| Compound | Symmetry | System | Theory | Result |
|---|---|---|---|---|
| Hf-Fe-Co compound Hf6Fe5Co | Immm, No. 71 | - | r2SCAN meta-GGA | sizes of spin moments (with spin-orbit coupling, Fe) 1.07 μB; sizes of spin moments (with spin-orbit coupling, Co) 1.31 μB |
| La4RhSe3 (lanthanum rhodium selenide) | Cmmm, No. 65 | - | r2SCAN+rVV10 | shear modulus 30.5 GPa; Young's modulus 79.4 GPa; Poisson ratio 0.30; density 6.62 g/cm³; hydrostatic bulk modulus 65.3 GPa; universal anisotropy index 0.71 |
| Pt-In-Ga compound PtInGa | Pnma, No. 62 | - | r2SCAN meta-GGA | volume 19.7 Å³ per atom |
| AgMgCrF6 | P-31c | - | r2SCAN+U | energy above hull 32 meV/atom; density 4.08 g/cm³ |
| La-Co-Ni compound LaCoNi2 | R-3m, No. 166 | - | r2SCAN meta-GGA | reflectance (450 nm) 55 %; reflectance (550 nm) 56 %; reflectance (633 nm) 57 %; reflectance (650 nm) 57 % |
| Y-Rh-Sn compound Y3Rh2Sn3 | Cmcm, No. 63 | Sn-119 Moessbauer spectrometry | r2SCAN meta-GGA | mean isomer shift against CaSnO3 or SnO2 1.72 mm/s |
| La-Zn compound La7Zn3 | C2/m, No. 12 | - | r2SCAN meta-GGA | volume 30.4 Å³ per atom |
| BiSbTe3 | P2_1/m, No. 11 | - | r2SCAN+rVV10 | mean Bader basin volume (Bi) 27.2 Å³; mean Bader basin volume (Sb) 25.1 Å³; mean Bader basin volume (Te) 41.7 Å³ |
| Tl2InCl5 (thallium indium chloride) | C2/c, No. 15 | - | r2SCAN+rVV10 | volume 28.0 Å³ per atom |
| NpFeC2 | Amm2 | - | r2SCAN meta-GGA | electrons per atom (filled shells, C 2p) 3.1; band centre from the Fermi level (filled shells, C 2p) -5.01 eV |
| MnNb3(PO4)6 | P1, No. 1 | - | r2SCAN+U | elastic constant (C24) 4.3 GPa; elastic constant (C25) 2.7 GPa; elastic constant (C26) 11.8 GPa; elastic constant (C34) 0.3 GPa; elastic constant (C35) 0.2 GPa; elastic constant (C36) 0.4 GPa |
| CsPu2Cl5 (cesium plutonium chloride) | Immm, No. 71 | - | HSE06 hybrid DFT | calculated least direct gap 1.17 eV |
| C2H8FN4O4P | Cc, No. 9 | - | r2SCAN+rVV10 shifted to the HSE06 gap | onset of direct absorption at 1 per μm 6.63 eV; calculated onset above band gap 0.00 eV; onset of direct absorption at 10 per μm 6.64 eV; direct absorption at 589 nm 0.00 per μm; efficiency of an ideal solar cell 0.5 μm thick by direct absorption 0.0 % |
| Mg17CoAl11 | Cm | - | r2SCAN meta-GGA | net moment 0.00 μB per atom |
| NdNiGe3 | Cmmm | - | r2SCAN meta-GGA | interband ε2 (0.5 eV) 32; interband ε2 (0.75 eV) 28; interband ε2 (1 eV) 23; interband ε2 (1.25 eV) 28; interband ε2 (1.5 eV) 24; interband ε2 (2 eV) 21 |
| Y4MgGa12 | Im-3m | - | r2SCAN meta-GGA | field gradient Vzz (Y) 3.81 ×10²¹ V/m²; field gradient's asymmetry (Y) 0.00; field gradient Vzz (Mg) 0.00 ×10²¹ V/m² |
| Li2AgYBr6 (lithium silver yttrium bromide) | C2, No. 5 | - | r2SCAN+rVV10 | nearest neighbours (Li–Br) 2.72 Å; nearest neighbours (Y–Br) 2.79 Å; nearest neighbours (Ag–Br) 2.82 Å |
| Y3BS2 | Fddd, No. 70 | - | r2SCAN meta-GGA | shear modulus 63.7 GPa; Young's modulus 154 GPa; Poisson ratio 0.21; density 4.53 g/cm³; hydrostatic bulk modulus 88.0 GPa; universal anisotropy index 0.26 |
| Sc-Ti-Pt compound ScTi4Pt5 | P4/mmm, No. 123 | - | r2SCAN meta-GGA | bulk modulus 196 GPa |
| Ti8ON4 | P-4m2, No. 115 | - | r2SCAN meta-GGA | bulk modulus 213 GPa |
| C4H6Cl4N2Zr | P2_1/c, No. 14 | - | r2SCAN+rVV10 | electrons per atom (filled shells, H 1s) 0.6; band centre from the valence band top (filled shells, H 1s) -4.45 eV; electrons per atom (filled shells, Cl 3p) 5.4; band centre from the valence band top (filled shells, Cl 3p) -1.02 eV |
| Y-Fe compound YFe | Pnma, No. 62 | - | r2SCAN meta-GGA | mean Bader basin volume (Y) 18.3 Å³; mean Bader basin volume (Fe) 25.9 Å³ |
| KTl2NbO4 (potassium thallium niobium oxide) | Pmn2_1, No. 31 | - | r2SCAN+SOC | r2SCAN gap with the coupling 2.44 eV |
| MnAg2Au | Pmm2 | - | r2SCAN meta-GGA | states at Fermi level with spin-orbit coupling 0.34 per eV per atom |